The (111) face of L21 ScAu2Al was studied in r2SCAN, where its surface formation energy equals 1.2 J/m². Within r²SCAN+U, AlWO4 in C2/m is found to have a ΔH_f of -2.7 eV/atom. Sr8Y4CuW3O24 in P-1 was studied in r²SCAN+U+rVV10, where its site magnetic moment (max.) equals 0.70 μ_B, its saturation magnetic polarisation J_s equals 0.00 T and its energetic preference for ferromagnetism over the lowest-lying alternative ordering equals -8 meV per magnetic atom. Mg3WN4 in Pmn2_1 (gap: G0W0, wavelength: 589, thickness: 500) was studied in an independent-particle absorption spectrum (r²SCAN, shifted to G0W0's gap), where its theoretical absorption onset relative to the band gap equals 0.22 eV, its optical constant n at 589 nm equals 2.19 and its birefringence value (Δn) at λ = 589 nm equals 0.032.